According to PBEsol, Ba<sub>3</sub>ZrSnPbO<sub>9</sub> [P3m1] (remark: doubtful: the cell and its end members may not have kept one structure) has a mixing energy relative to Ba<sub>3</sub>Zr<sub>2</sub>PbO<sub>9</sub> and Ba<sub>3</sub>Sn<sub>2</sub>PbO<sub>9</sub> in the P-3m1 structure of -12.40 meV per atom. At the LDA level, HfZrB<sub>2</sub> [Amm2] shows a formation enthalpy of -0.75 eV per atom. At the PBEsol level, InGa2Si [Pmmm] shows a lowest q = 0 optical phonon frequency ν<sub>opt</sub> (minus sign if imaginary) of 27.30 cm^-1. According to PBEsol, Cu<sub>2</sub>PbGeCl<sub>6</sub> [R-3] has a calculated band gap E<sub>g</sub> of 1.90 eV. At the r2SCAN+D3(BJ) level, Rb<sub>2</sub>CuAuO<sub>4</sub> [Amm2] shows a max. Γ phonon freq. (computed cell) of 646.3 cm^-1 and a mixing energy relative to RbCuO<sub>2</sub> and RbAuO<sub>2</sub> in the Cmcm structure of 12.94 meV per atom. At the r2SCAN level, Sr2Mg2Pt2Si3Ge [C2] shows an average Pt-site bond length (8 nearest neighbors) of 2.808 Å. According to MACE-MPA-0 (machine-learned potential), MgCd2ZnO4 [R3m] (+1.8% shear strain between [0001] and [11-20]) has a lowest q = 0 optical phonon frequency ν<sub>opt</sub> (minus sign if imaginary) of 31.53 cm^-1. According to PBEsol, SnGe3Si6 [Imm2] (-1.5% biaxial strain in the (100) plane) has a total energy per atom referenced to zero strain of 4.985 meV per atom and an average in-plane normal stress (+ tensile, − compressive) of -2.343 GPa.